Calculated properties

Task: estimate the r2SCAN result for SrBe2N2 (#164).
Answer: K0 141 GPa

Q: What does r2SCAN give for a NaSr2Pd2(011) slab (#71)?
A: The E_surf is 0.5 J m⁻².